{"formula": "3C-silicon carbide", "case": "substitutional calcium impurity at the carbon site, defect charge +2, Ca in a relaxed off-site position, scattering by free carriers excluded, 1e20 defects per cm³", "xc": "r2SCAN + T-matrix and Boltzmann transport", "remark": "this method missed its lab check on dopants that give free carriers; the defect's scattering is probably a little low", "mean phonon scattering rate at 2 THz due solely to defect-induced IFC changes [ns⁻¹]": 0.49, "mean phonon scattering rate at 3 THz due solely to defect-induced IFC changes [ns⁻¹]": 3.8, "mean phonon scattering rate at 4 THz due solely to defect-induced IFC changes [ns⁻¹]": 35, "mean phonon scattering rate at 6 THz due solely to defect-induced IFC changes [ns⁻¹]": 180, "mean phonon scattering rate at 8 THz due solely to defect-induced IFC changes [ns⁻¹]": 180, "mean phonon scattering rate at 12 THz due solely to defect-induced IFC changes [ns⁻¹]": 170}
{"formula": "thermal ALD of NiSi2 on its own Si-terminated (111) surface, Ni(EtCp)2 then SiH3N(CH3)2", "case": "doses: 10 Pa for 2 s then 100 Pa for 10 s, with 5 s purges", "xc": "a mean-field microkinetic model on rev-vdW-DF2 (worse than guessing on published processes)", "remark": "this model missed its lab check; growth from the precursor alone may be false; the model has no sink for the precursor's carbon, so any that stays limits growth; saturation is unsure, as dense layers rebuild the surface; unlimited, CVD-like growth from an endless supply of gas", "net Ni deposition per ALD cycle at 400 °C [atoms/nm²]": 830, "net Si deposition per ALD cycle at 400 °C [atoms/nm²]": 1600}